Crystal, Functional, Remark, Effective workfunction Φ_eff [eV]
Al3Ti on top of a-HfO2, DFT (r2SCAN), a learned potential made the glass; this method failed a lab check: effective work function on HfO₂, 3.505
"crystalline MoTaN2 on top of a-HfSiO4, with 7 O/nm² at the interface", DFT (r2SCAN), a learned potential made the glass; this method failed its lab check, 5.518
"crystalline Zr3HfC4 on top of a-HfO2, with 4.5 O/nm² at the interface", DFT (r2SCAN), a learned potential made the glass; this method failed its lab check, 3.450
crystalline Ta3NbN4 on top of a-HfO2, DFT (r2SCAN), a learned potential made the glass; this method failed its lab check, 4.828
HfTa on amorphous HfO2, DFT (r2SCAN), a learned potential made the glass; this method failed a lab check: effective work function on HfO₂, 3.596
Hf on amorphous HfO2, DFT (r2SCAN), a learned potential made the glass; this method failed a lab check: effective work function on HfO₂, 3.453
crystalline TiWC2 on amorphous HfO2 with 4.5 O/nm² between them, DFT (r2SCAN), a learned potential made the glass; this method failed its lab check, 4.052
MoTi on top of a-ZrO2, DFT (r2SCAN), a learned potential made the glass; this method failed a lab check: effective work function on HfO₂, 3.839
largely disordered SrTl on amorphous HfO2 with 4.5 O/nm² between them, DFT (r2SCAN), a learned potential made the glass; this method failed its lab check, 3.457
crystalline Ti3HfN4 on amorphous Al2O3, DFT (r2SCAN), a learned potential made the glass; this method failed its lab check, 3.058
crystalline Rh on amorphous ZrO2 with 2 O/nm² between them, DFT (r2SCAN), a learned potential made the glass; this method failed its lab check, 5.159
"crystalline MoTaC2 on top of a-HfO2, with 4.5 O/nm² at the interface", DFT (r2SCAN), a learned potential made the glass; this method failed its lab check, 4.075
"crystalline AlW on top of a-HfO2, with 4.5 O/nm² at the interface", DFT (r2SCAN), a learned potential made the glass; this method failed its lab check, 3.878
"crystalline Rh3Ti on top of a-Al2O3, with 4.5 O/nm² at the interface", DFT (r2SCAN), a learned potential made the glass; this method failed its lab check, 5.276
crystalline WAlC2 on amorphous Al2O3 with 2 O/nm² between them, DFT (r2SCAN), a learned potential made the glass; this method failed its lab check, 3.846
crystalline W3ScN4 on amorphous HfO2 with 7 O/nm² between them, DFT (r2SCAN), a learned potential made the glass; this method failed its lab check, 4.990
crystalline AgHf on top of a-Al2O3, DFT (r2SCAN), a learned potential made the glass; this method failed its lab check, 3.379
MoTi on top of a-HfO2, DFT (r2SCAN), a learned potential made the glass; this method failed a lab check: effective work function on HfO₂, 3.686
"crystalline Ni3Ru on top of a-ZrO2, with 4.5 O/nm² at the interface", DFT (r2SCAN), a learned potential made the glass; this method failed its lab check, 5.122
La on top of a-HfO2, DFT (r2SCAN), a learned potential made the glass; this method failed a lab check: effective work function on HfO₂, 3.217
Hf3Cu on top of a-ZrO2, DFT (r2SCAN), a learned potential made the glass; this method failed a lab check: effective work function on HfO₂, 3.676
crystalline Au3W on top of a-Al2O3, DFT (r2SCAN), a learned potential made the glass; this method failed its lab check, 4.586
crystalline Pt3Ti on top of a-HfO2, DFT (r2SCAN), a learned potential made the glass; this method failed its lab check, 4.535
"crystalline MoVN2 on top of a-ZrO2, with 2 O/nm² at the interface", DFT (r2SCAN), a learned potential made the glass; this method failed its lab check, 4.325